r²SCAN predicts that Gd5O4(SeO3)2Br3 [C2/m, No. 12] has a 5d-projected electron count per Gd site in the occupied bands of 1.2, a normalized first moment of the occupied Gd 5d projected density of states about the VBM of -2.49 eV, a 4f-projected electron count per Gd site in the occupied bands of 7.1, a normalized first moment of the occupied Gd 4f projected density of states about the VBM of -2.67 eV, a 4p-projected electron count per Se site in the occupied bands of 2.1 and a normalized first moment of the occupied Se 4p projected density of states about the VBM of -5.41 eV.
r2SCAN+U gives Eu2Cu(SO4)2(TeO3)2 [P-1] a 5d-projected electron count per Eu site in the occupied bands of 1.1, a normalized first moment of the occupied Eu 5d projected density of states about the VBM of -3.73 eV, a 4f-projected electron count per Eu site in the occupied bands of 6.2, a normalized first moment of the occupied Eu 4f projected density of states about the VBM of -1.16 eV, a 3d-projected electron count per Cu site in the occupied bands of 9.2 and a normalized first moment of the occupied Cu 3d projected density of states about the VBM of -3.05 eV.
r²SCAN gives MoNi4 [I4/m, No. 87] a 4d-projected electron count per Mo site in the occupied bands of 5.4, a centre of gravity of the occupied Mo 4d states with respect to the Fermi energy of -3.36 eV, a 3d-projected electron count per Ni site in the occupied bands of 8.8 and a centre of gravity of the occupied Ni 3d states with respect to the Fermi energy of -2.07 eV.
r²SCAN gives MnFeZn2 [Cmmm, No. 65] a 3d-projected electron count per Mn site in the occupied bands of 5.9, a centre of gravity of the occupied Mn 3d states with respect to the Fermi energy of -2.53 eV, a 3d-projected electron count per Fe site in the occupied bands of 6.9, a centre of gravity of the occupied Fe 3d states with respect to the Fermi energy of -2.43 eV, a 3d-projected electron count per Zn site in the occupied bands of 10 and a centre of gravity of the occupied Zn 3d states with respect to the Fermi energy of -7.52 eV.
r²SCAN gives BaAgCr2O8 [P-1, No. 2] a 2p-projected electron count per O site in the occupied bands of 4.7 and a normalized first moment of the occupied O 2p projected density of states about the VBM of -2.82 eV.
r²SCAN predicts that YbAuCd [Pnma, No. 62] has a 4d-projected electron count per Cd site in the occupied bands of 9.9 and a centre of gravity of the occupied Cd 4d states with respect to the Fermi energy of -9.24 eV.
r²SCAN predicts that Hf3Ni3PdAs4 [Pm, No. 6] has a 4s-projected electron count per As site in the occupied bands of 1.5, a centre of gravity of the occupied As 4s states with respect to the Fermi energy of -12.36 eV, a 4p-projected electron count per As site in the occupied bands of 3.8 and a centre of gravity of the occupied As 4p states with respect to the Fermi energy of -4.55 eV.
r²SCAN gives TaV2Ga [P4/mmm, No. 123] a 5d-projected electron count per Ta site in the occupied bands of 4.1, a centre of gravity of the occupied Ta 5d states with respect to the Fermi energy of -2.37 eV, a 3d-projected electron count per V site in the occupied bands of 3.9, a centre of gravity of the occupied V 3d states with respect to the Fermi energy of -1.91 eV, a 4s-projected electron count per Ga site in the occupied bands of 1.2 and a centre of gravity of the occupied Ga 4s states with respect to the Fermi energy of -7.16 eV.
r²SCAN predicts that Cr2MnB2 [P4/mbm, No. 127] has a 3d-projected electron count per Cr site in the occupied bands of 5.2, a centre of gravity of the occupied Cr 3d states with respect to the Fermi energy of -2.67 eV, a 3d-projected electron count per Mn site in the occupied bands of 5.6, a centre of gravity of the occupied Mn 3d states with respect to the Fermi energy of -2.82 eV, a 2p-projected electron count per B site in the occupied bands of 2.6 and a centre of gravity of the occupied B 2p states with respect to the Fermi energy of -4.67 eV.
r²SCAN predicts that YInAl2 [P4/mmm, No. 123] has a 3p-projected electron count per Al site in the occupied bands of 2.0 and a centre of gravity of the occupied Al 3p states with respect to the Fermi energy of -3.23 eV.
r2SCAN+rVV10 gives Cs2LaGdS4 [P-3m1, No. 164] a 5p-projected electron count per Cs site in the occupied bands of 6.0, a normalized first moment of the occupied Cs 5p projected density of states about the VBM of -7.70 eV, a 5d-projected electron count per La site in the occupied bands of 1.7, a 4f-projected electron count per La site in the occupied bands of 0.2, a normalized first moment of the occupied La 4f projected density of states about the VBM of -0.64 eV and a 5d-projected electron count per Gd site in the occupied bands of 1.7.
r2SCAN+rVV10 predicts that C5H9N3S [P-1, No. 2] has a 2p-projected electron count per C site in the occupied bands of 2.7, a normalized first moment of the occupied C 2p projected density of states about the VBM of -5.26 eV, a 1s-projected electron count per H site in the occupied bands of 0.6, a normalized first moment of the occupied H 1s projected density of states about the VBM of -6.30 eV, a 2p-projected electron count per N site in the occupied bands of 3.6 and a normalized first moment of the occupied N 2p projected density of states about the VBM of -5.73 eV.
r²SCAN predicts that Hf3CoGa3 [C2/m, No. 12] has a 4p-projected electron count per Ga site in the occupied bands of 2.5 and a centre of gravity of the occupied Ga 4p states with respect to the Fermi energy of -2.83 eV.
r²SCAN predicts that LaAu2GaAl [P4/nmm, No. 129] has a 5d-projected electron count per La site in the occupied bands of 2.2, a centre of gravity of the occupied La 5d states with respect to the Fermi energy of -2.37 eV, a 4f-projected electron count per La site in the occupied bands of 0.2, a centre of gravity of the occupied La 4f states with respect to the Fermi energy of -1.98 eV, a 5d-projected electron count per Au site in the occupied bands of 9.5 and a centre of gravity of the occupied Au 5d states with respect to the Fermi energy of -5.29 eV.
r2SCAN+rVV10 gives FrP7 [Pbcm, No. 57] a 3p-projected electron count per P site in the occupied bands of 3.4 and a normalized first moment of the occupied P 3p projected density of states about the VBM of -3.99 eV.
r²SCAN gives LaTa2O5N [P1] a 5d-projected electron count per La site in the occupied bands of 1.1, a normalized first moment of the occupied La 5d projected density of states about the VBM of -3.66 eV, a 4f-projected electron count per La site in the occupied bands of 0.2, a normalized first moment of the occupied La 4f projected density of states about the VBM of -2.57 eV, a 5d-projected electron count per Ta site in the occupied bands of 2.4 and a normalized first moment of the occupied Ta 5d projected density of states about the VBM of -4.22 eV.